Calculated properties

With transition-state theory on optB88-vdW//r2SCAN+rVV10, we obtain for the reaction Hf(NMe2)4 → Hf(NMe2)3* + NMe2* (Hf(NMe2)4 = tetrakis(dimethylamido)hafnium) at a full inhibitor layer of 1-octanethiol (bound by OctSH → C8H17S* + ½ H2; 5.7 per nm²) on bare Ru(0001) (1.57 nm² cell, gas at 10 Pa) (remark: not checked against measurements; from a constrained structure, not a true saddle; with estimated vibrations) a log10 of the rate constant of the reaction from the adsorbed state in s⁻¹ (250 °C) of -91.7.
Calculations on the reaction O-[C5H13O2Si]* + MoCl5 → O-MoCl4* + [C5H13O2Si]Cl at a full inhibitor layer of trimethoxy(propyl)silane (bound by Si(nPr)(OMe)3 + H* → SiC5H13O2* + CH4O; 1.6 per nm²) on a-Ta2O5 with an OH site density of 4.7 sites/nm² (supercell area 1.27 nm², p_gas = 10 Pa) with transition-state theory on HSE06-D3(BJ)//r2SCAN+rVV10 (remark: not checked against measurements; an unconfirmed saddle; one patch of a glass that a learned potential made; the slab has a lower form; with estimated vibrations) yield a log10 of the rate constant of the reaction from the adsorbed state in s⁻¹ (400 °C) of 0.4.